SrRuNiO6 in P312, (11-20) surface, 7.5 Å film by PBEsol+DMFT => largest lasting moment of a d shell in the paramagnet 1.704 μB, largest instantaneous moment of a d shell 1.852 μB
Ti₃Pt₂NiGe₃ in Imm2 by MACE-MPA-0 (machine-learned potential) => bulk modulus 153 GPa
HCoO₂ in R-3m, neutral H monovacancy, 64 atoms per supercell by DFT (PBEsol) => net spin moment of the cell 1 μB
Zr₂Ti₃Ni₂(1 1 0) surface in C2/m, 14.3 Å thick film by DFT (PBEsol) => work function 3.93 eV
VSeSH in Pm by r²SCAN+rVV10 (remark: doubtful: it includes the strain energy of another functional's geometry) => formation energy -0.68 eV/atom
Ba4AgAs in P2/m by r2SCAN meta-GGA => density of states within about 0.4 eV of the Fermi level 0.937 states/eV per atom
HfSHBr in R3m by HSE06+D3 => volume 17.7 Å³/atom
Mg₂ZnS₂Se in Cmc2₁ by vdW-DF-cx => calculated smallest direct gap 2.844 eV
PtTa₂Se₆, substitutional Sn on the Ta site in a sheet, 1 out of 6 by r2SCAN meta-GGA (remark: doubtful) => substitution energy 3.23 eV
Mo₂SSe₃ in Pmn2₁ by r²SCAN+rVV10 => bulk modulus 51 GPa
MnCo₄Al₅(1 1 0) surface in P4/mmm, 8.0 Å thick film by r2SCAN meta-GGA => mean distance to the nearest neighbour 2.435 Å, distance between the film's outermost nuclei 6.270 Å, shortest distance between two atoms 2.390 Å
ZrPt₇Ge₂(1 0 0) surface in I4/mmm, 6.0 Å thick film by r²SCAN+D3(BJ) => surface energy 2.27 J/m2
Sr3In2As4 in C2/m by r2SCAN meta-GGA => volume 30.8 Å³/atom
FeRu₄Co₄Ni in P4/m by TM => calculated band gap 0.00 eV
Mn₂Ge(0 0 1) surface in I4/mmm, 18.4 Å thick film by DFT (PBEsol) => work function 4.33 eV
Bi₂S₂Se, substitutional As on the Se site in a sheet, 1 out of 7 by HSE06 hybrid DFT => ionization energy 6.64 eV
Zn₂SbNi₃O₈ in R-3m, substitutional Ga on the Zn site, 1 out of 4 by r²SCAN+rVV10 (remark: not the ground state) => density of states within about 0.4 eV of the Fermi level 0.204 states/eV per atom, spin polarisation near the Fermi level 70.32 %, net spin moment of the cell 11 μB, largest spin moment on one atom 1.572 μB
Ti₄Fe₃Pd in P4/mmm, neutral Pd monovacancy, 32 atoms per supercell by optB88-vdW => density of states within about 0.4 eV of the Fermi level 0.915 states/eV per atom, spin polarisation near the Fermi level 12.08 %, net spin moment of the cell 1.082 μB, largest spin moment on one atom 0.414 μB
Sn₆Ge₃Si₅ in Cm by r2SCAN meta-GGA => lattice constant a 7.318 Å, lattice constant b 4.225 Å, lattice constant c 24.38 Å
BaRhIrSn₂ in I-4m2 by DFT (PBEsol) => density of states within about 0.2 eV of the Fermi level 0.419 states/eV per atom, shear modulus (Hill average) 39.96 GPa, Young's modulus (Hill average) 102.3 GPa, elastic constant C11 136.2 GPa, elastic constant C12 61.68 GPa, elastic constant C13 56.20 GPa
Ga₄AlAs₅ in I-4 by HSE06 hybrid DFT => calculated band gap 1.59 eV; vs measured: Al0.2Ga0.8As (alloy, F-43m): band gap 1.76 eV (film, low temperature, -400 mV bias, photocurrent onset)
SrAgBi(11-20) surface in P6₃mc, 7.3 Å thick film by HSE06 hybrid DFT => calculated band gap 0.38 eV
LiIrF₆ in R-3, substitutional Ca on the Li site, 1 out of 4 by DFT-LDA => density of states within about 0.4 eV of the Fermi level 0.568 states/eV per atom, spin polarisation near the Fermi level -70.49 %, net spin moment of the cell 6.852 μB, largest spin moment on one atom 1.095 μB
BaPdS₂, (110) thin film, approximately 11 Å thick by HSE06 hybrid DFT => electron affinity 2.61 eV